First-principles data

scalar-relativistic r2SCAN run on pair of neutral Ge and Zr atoms in vacuum, most stable electronic state found within the spin-unrestricted approach (remark: spin-contaminated, so the true ground state's may differ) finished: twice the total spin projection (2S_z) at 2.2 Å = 0.00
scalar-relativistic MP2 run on pair of neutral Ne and Xe atoms in vacuum, most stable electronic state found within the spin-unrestricted approach (remark: unlike r2SCAN's) finished: twice the total spin projection (2S_z) at 0.2 Å = 0.00
scalar-relativistic r2SCAN run on pair of neutral Zn and W atoms in vacuum, most stable electronic state found within the spin-unrestricted approach finished: twice the total spin projection (2S_z) at 0.8 Å = 2, twice the total spin projection (2S_z) at 0.9 Å = 2, twice the total spin projection (2S_z) at 1 Å = 2, twice the total spin projection (2S_z) at 1.1 Å = 2, twice the total spin projection (2S_z) at 1.2 Å = 2, twice the total spin projection (2S_z) at 1.3 Å = 4
scalar-relativistic CCSD(T) run on pair of neutral Mg and Sc atoms in vacuum, most stable electronic state found within the spin-unrestricted approach (remark: less sure, as one determinant describes the pair poorly; unlike r2SCAN's) finished: twice the total spin projection (2S_z) at 2.8 Å = 1
scalar-relativistic LDA run on an isolated pair of neutral Si and Tl atoms, lowest electronic state found, spin-unrestricted (remark: unlike r2SCAN's) finished: twice the total spin projection (2S_z) at 2 Å = 1
scalar-relativistic r2SCAN run on pair of neutral Xe and Ba atoms in vacuum, most stable electronic state found within the spin-unrestricted approach finished: twice the total spin projection (2S_z) at 0.9 Å = 4, twice the total spin projection (2S_z) at 1 Å = 2, twice the total spin projection (2S_z) at 1.1 Å = 0.00, twice the total spin projection (2S_z) at 1.2 Å = 0.00, twice the total spin projection (2S_z) at 1.3 Å = 0.00, twice the total spin projection (2S_z) at 1.4 Å = 2
scalar-relativistic r2SCAN run on an isolated pair of neutral C and Re atoms, lowest electronic state found, spin-unrestricted finished: twice the total spin projection (2S_z) at 0.2 Å = 1, twice the total spin projection (2S_z) at 0.25 Å = 1, twice the total spin projection (2S_z) at 0.3 Å = 1, twice the total spin projection (2S_z) at 0.35 Å = 1, twice the total spin projection (2S_z) at 0.4 Å = 1, twice the total spin projection (2S_z) at 0.45 Å = 1
scalar-relativistic LDA run on pair of neutral Cl and Os atoms in vacuum, most stable electronic state found within the spin-unrestricted approach (remark: unlike r2SCAN's) finished: twice the total spin projection (2S_z) at 0.9 Å = 1, twice the total spin projection (2S_z) at 1.5 Å = 1
scalar-relativistic r2SCAN run on pair of neutral N and Co atoms in vacuum, most stable electronic state found within the spin-unrestricted approach finished: twice the total spin projection (2S_z) at 0.4 Å = 2, twice the total spin projection (2S_z) at 0.5 Å = 2, twice the total spin projection (2S_z) at 0.6 Å = 2, twice the total spin projection (2S_z) at 0.7 Å = 2, twice the total spin projection (2S_z) at 0.8 Å = 2, twice the total spin projection (2S_z) at 0.9 Å = 2
scalar-relativistic LDA run on pair of neutral Br and W atoms in vacuum, most stable electronic state found within the spin-unrestricted approach (remark: unlike r2SCAN's) finished: twice the total spin projection (2S_z) at 1.8 Å = 3
scalar-relativistic PBE0 run on an isolated pair of neutral Cl and Sc atoms, lowest electronic state found, spin-unrestricted (remark: unlike r2SCAN's) finished: twice the total spin projection (2S_z) at 1.2 Å = 0.00, twice the total spin projection (2S_z) at 2 Å = 0.00
scalar-relativistic ωB97M-V run on an isolated pair of neutral P and Rh atoms, lowest electronic state found, spin-unrestricted (remark: unlike r2SCAN's) finished: twice the total spin projection (2S_z) at 0.7 Å = 0.00, twice the total spin projection (2S_z) at 1.3 Å = 0.00
scalar-relativistic ωB97M-V run on pair of neutral C and Lu atoms in vacuum, most stable electronic state found within the spin-unrestricted approach (remark: unlike r2SCAN's) finished: twice the total spin projection (2S_z) at 0.25 Å = 3
scalar-relativistic Hartree-Fock run on an isolated pair of neutral La and Tl atoms, lowest electronic state found, spin-unrestricted (remark: unlike r2SCAN's) finished: twice the total spin projection (2S_z) at 0.7 Å = 6, twice the total spin projection (2S_z) at 0.8 Å = 4, twice the total spin projection (2S_z) at 1 Å = 2, twice the total spin projection (2S_z) at 2 Å = 2, twice the total spin projection (2S_z) at 2.2 Å = 2, twice the total spin projection (2S_z) at 2.4 Å = 4
scalar-relativistic r2SCAN run on pair of neutral Mo and Hg atoms in vacuum, most stable electronic state found within the spin-unrestricted approach finished: twice the total spin projection (2S_z) at 2.8 Å = 6
scalar-relativistic Hartree-Fock run on pair of neutral Cu and Os atoms in vacuum, most stable electronic state found within the spin-unrestricted approach (remark: unlike r2SCAN's) finished: twice the total spin projection (2S_z) at 1.8 Å = 5, twice the total spin projection (2S_z) at 2 Å = 5, twice the total spin projection (2S_z) at 2.2 Å = 5
scalar-relativistic LDA run on pair of neutral Sb and Lu atoms in vacuum, most stable electronic state found within the spin-unrestricted approach (remark: unlike r2SCAN's) finished: twice the total spin projection (2S_z) at 1.3 Å = 0.00, twice the total spin projection (2S_z) at 1.4 Å = 0.00
scalar-relativistic MP2 run on pair of neutral Rb and Mo atoms in vacuum, most stable electronic state found within the spin-unrestricted approach (remark: unlike r2SCAN's) finished: twice the total spin projection (2S_z) at 1.2 Å = 1
scalar-relativistic r2SCAN run on pair of neutral Fe and Re atoms in vacuum, most stable electronic state found within the spin-unrestricted approach finished: twice the total spin projection (2S_z) at 0.3 Å = 3, twice the total spin projection (2S_z) at 0.35 Å = 3, twice the total spin projection (2S_z) at 0.4 Å = 1, twice the total spin projection (2S_z) at 0.45 Å = 1, twice the total spin projection (2S_z) at 0.5 Å = 3, twice the total spin projection (2S_z) at 0.6 Å = 5
scalar-relativistic MP2 run on pair of neutral B and Re atoms in vacuum, most stable electronic state found within the spin-unrestricted approach (remark: unlike r2SCAN's) finished: twice the total spin projection (2S_z) at 0.9 Å = 0.00
scalar-relativistic r2SCAN run on pair of neutral Tc and Ta atoms in vacuum, most stable electronic state found within the spin-unrestricted approach finished: twice the total spin projection (2S_z) at 0.35 Å = 0.00, twice the total spin projection (2S_z) at 0.4 Å = 2, twice the total spin projection (2S_z) at 0.45 Å = 2, twice the total spin projection (2S_z) at 0.5 Å = 2, twice the total spin projection (2S_z) at 0.6 Å = 2, twice the total spin projection (2S_z) at 0.7 Å = 2
scalar-relativistic r2SCAN run on pair of neutral Sr and Rh atoms in vacuum, most stable electronic state found within the spin-unrestricted approach finished: twice the total spin projection (2S_z) at 0.3 Å = 1, twice the total spin projection (2S_z) at 0.35 Å = 1, twice the total spin projection (2S_z) at 0.45 Å = 3, twice the total spin projection (2S_z) at 0.5 Å = 1, twice the total spin projection (2S_z) at 0.6 Å = 1, twice the total spin projection (2S_z) at 0.7 Å = 1
scalar-relativistic PBE0 run on pair of neutral Ti and La atoms in vacuum, most stable electronic state found within the spin-unrestricted approach (remark: unlike r2SCAN's) finished: twice the total spin projection (2S_z) at 2.2 Å = 1
scalar-relativistic PBE0 run on pair of neutral Ne and La atoms in vacuum, most stable electronic state found within the spin-unrestricted approach (remark: unlike r2SCAN's) finished: twice the total spin projection (2S_z) at 2.8 Å = 1, twice the total spin projection (2S_z) at 3 Å = 1
scalar-relativistic r2SCAN run on an isolated pair of neutral Cr and Pb atoms, lowest electronic state found, spin-unrestricted (remark: spin-contaminated, so the true ground state's may differ) finished: twice the total spin projection (2S_z) at 1.5 Å = 4, twice the total spin projection (2S_z) at 1.6 Å = 4, twice the total spin projection (2S_z) at 1.8 Å = 4, twice the total spin projection (2S_z) at 2 Å = 4, twice the total spin projection (2S_z) at 2.2 Å = 4, twice the total spin projection (2S_z) at 2.4 Å = 4
scalar-relativistic Hartree-Fock run on pair of neutral Nb and Te atoms in vacuum, most stable electronic state found within the spin-unrestricted approach (remark: unlike r2SCAN's) finished: twice the total spin projection (2S_z) at 0.45 Å = 3, twice the total spin projection (2S_z) at 1.3 Å = 5, twice the total spin projection (2S_z) at 1.4 Å = 5, twice the total spin projection (2S_z) at 1.5 Å = 5, twice the total spin projection (2S_z) at 1.6 Å = 5
scalar-relativistic r2SCAN run on pair of neutral Be and K atoms in vacuum, most stable electronic state found within the spin-unrestricted approach finished: twice the total spin projection (2S_z) at 0.07 Å = 5, twice the total spin projection (2S_z) at 0.1 Å = 3, twice the total spin projection (2S_z) at 0.125 Å = 3, twice the total spin projection (2S_z) at 0.15 Å = 3, twice the total spin projection (2S_z) at 0.2 Å = 3, twice the total spin projection (2S_z) at 0.25 Å = 3
scalar-relativistic ωB97M-V run on pair of neutral Si and Pb atoms in vacuum, most stable electronic state found within the spin-unrestricted approach (remark: unlike r2SCAN's) finished: twice the total spin projection (2S_z) at 0.25 Å = 0.00, twice the total spin projection (2S_z) at 0.35 Å = 0.00, twice the total spin projection (2S_z) at 0.4 Å = 0.00, twice the total spin projection (2S_z) at 0.45 Å = 0.00, twice the total spin projection (2S_z) at 0.6 Å = 0.00
scalar-relativistic r2SCAN run on pair of neutral Ta and Ir atoms in vacuum, most stable electronic state found within the spin-unrestricted approach (remark: spin-contaminated, so the true ground state's may differ) finished: twice the total spin projection (2S_z) at 0.8 Å = 2, twice the total spin projection (2S_z) at 0.9 Å = 2, twice the total spin projection (2S_z) at 1.4 Å = 0.00, twice the total spin projection (2S_z) at 1.5 Å = 0.00, twice the total spin projection (2S_z) at 1.6 Å = 0.00
scalar-relativistic r2SCAN run on pair of neutral Fe and Sb atoms in vacuum, most stable electronic state found within the spin-unrestricted approach finished: twice the total spin projection (2S_z) at 0.3 Å = 1, twice the total spin projection (2S_z) at 0.35 Å = 3, twice the total spin projection (2S_z) at 0.4 Å = 1, twice the total spin projection (2S_z) at 0.45 Å = 3, twice the total spin projection (2S_z) at 0.5 Å = 3, twice the total spin projection (2S_z) at 0.6 Å = 3
scalar-relativistic r2SCAN run on pair of neutral Cr and Se atoms in vacuum, most stable electronic state found within the spin-unrestricted approach finished: twice the total spin projection (2S_z) at 0.25 Å = 2, twice the total spin projection (2S_z) at 0.3 Å = 2, twice the total spin projection (2S_z) at 0.35 Å = 0.00, twice the total spin projection (2S_z) at 0.4 Å = 0.00, twice the total spin projection (2S_z) at 0.45 Å = 0.00, twice the total spin projection (2S_z) at 0.5 Å = 0.00
scalar-relativistic LDA run on pair of neutral F and Mg atoms in vacuum, most stable electronic state found within the spin-unrestricted approach (remark: unlike r2SCAN's) finished: twice the total spin projection (2S_z) at 0.35 Å = 1, twice the total spin projection (2S_z) at 0.4 Å = 1